NiAs-type MoN by DFT (LDA) → density 9.49 g/cm³, states at Fermi level 0.44 per eV per atom; vs expt.: MoN (hexagonal): density 9.18 g/cm³ (theoretical (full) density)
triclinic CMn2O6Pb in P1 by r2SCAN+rVV10 → density 5.84 g/cm³, energy above competing phases 42 meV/atom, cohesive energy 5.27 eV/atom